| formula | space group | functional | remark | reciprocal of the direction-averaged inverse hole effective mass [mₑ] |
|---|---|---|---|---|
| Cs2ZnCl4 | P2_1/m | DFT (PBEsol) | doubtful | 1.360 |
| Cs4Li2InGaCl12 | I4/mmm | DFT (PBEsol) | - | 1.622 |